DFT results

cubic PbSnO3 (space group Fd-3m) | DFT (LDA) | density of states within about 0.4 eV of the Fermi energy: 0.693 states/eV per atom
CaPdGa (space group P21/c), +3% biaxial strain in the (100) plane | DFT-PBEsol | density of states within about 0.4 eV of the Fermi energy: 0.420 states/eV per atom | strain energy: 8.595 meV/atom | average in-plane normal stress (+ tensile, − compressive): 2.158 GPa
tetragonal Fe4Pt6CoNi (space group P4/mmm), at a pressure of 4 GPa | DFT-r2SCAN | density of states within about 0.4 eV of the Fermi energy: 0.723 states/eV per atom | spin polarization near the Fermi level: -57.71 % | maximum spin magnetic moment on a single atom: 3.253 μB
orthorhombic IrCo5Al6 (space group Cmmm) | WC | density of states within about 0.4 eV of the Fermi energy: 0.449 states/eV per atom
Sr2PdPt5Al4 (space group Cmmm) | DFT-r2SCAN (remark: doubtful) | density of states within about 0.4 eV of the Fermi energy: 0.248 states/eV per atom
trigonal NbWCo10 (space group P312) | DFT-PBEsol | density of states within about 0.4 eV of the Fermi energy: 1.339 states/eV per atom | spin polarization near the Fermi level: -27.48 % | maximum spin magnetic moment on a single atom: 1.048 μB
monoclinic MnBPb (space group P21/m), ↑↓↑↓ spin order | DFT-HSE06 | density of states within about 0.4 eV of the Fermi energy: 0.365 states/eV per atom | maximum spin magnetic moment on a single atom: 3.413 μB
tetragonal MnRu4Sn3 (space group I4/mmm) | DFT-PBEsol | density of states within about 0.4 eV of the Fermi energy: 0.502 states/eV per atom | Voigt–Reuss–Hill shear modulus: 91.57 GPa | modulus of elasticity (Hill average): 239.2 GPa | highest phonon frequency at q = 0 for the cell used in the calculation: 243.3 cm-1 | maximum spin magnetic moment on a single atom: 3.417 μB | Voigt-Reuss-Hill Poisson ratio ν_VRH: 0.306
tetragonal Sr2Au10AlGa (space group P-4m2) | DFT (LDA) | density of states within about 0.4 eV of the Fermi energy: 0.334 states/eV per atom
orthorhombic La2SbSe (space group Imma) | mTASK | density of states within about 0.4 eV of the Fermi energy: 0.365 states/eV per atom
BaNbAs2O8 (space group P-3m1) | DFT-PBEsol | density of states within about 0.4 eV of the Fermi energy: 0.228 states/eV per atom
monoclinic Ag2MnGaSe4 (space group C2) | TM | density of states within about 0.4 eV of the Fermi energy: 0.311 states/eV per atom | spin polarization near the Fermi level: 91.88 % | maximum spin magnetic moment on a single atom: 3.875 μB
trigonal Nb3Fe8Zn (space group P3m1) | HISS (remark: not the ground state) | density of states within about 0.4 eV of the Fermi energy: 0.419 states/eV per atom | spin polarization near the Fermi level: 2.70 % | maximum spin magnetic moment on a single atom: 3.185 μB
monoclinic ZrMo2SnSe8 (space group P2/m), at a pressure of 2 GPa | DFT (LDA) | density of states within about 0.4 eV of the Fermi energy: 0.460 states/eV per atom
Co2Rh4Ni5 (space group P-1) | rVV10 | density of states within about 0.4 eV of the Fermi energy: 1.491 states/eV per atom | spin polarization near the Fermi level: -19.12 % | maximum spin magnetic moment on a single atom: 1.680 μB
TaNbRu3 (space group Cmmm) | DFT-r2SCAN | density of states within about 0.4 eV of the Fermi energy: 0.634 states/eV per atom | energy relative to the Cmcm ordering: 0.402 meV/atom